1. gas-phase insertion reaction of SiH2 with ReCl5 giving Re(SiH2Cl)Cl4: ωB97X-D3(BJ) (remark: the bond is only partly broken in the product) r_Re–Cl (broken bond, product geometry) 2.69 Å, BO_Mayer(Re–Cl) of the broken bond in the product 0.32, r(Re–Si) for the bond formed in the product 2.43 Å, BO_Mayer(Re–Si) of the new bond in the product 0.89, r(Si–Cl) for the bond formed in the product 2.08 Å, BO_Mayer(Si–Cl) of the new bond in the product 1.01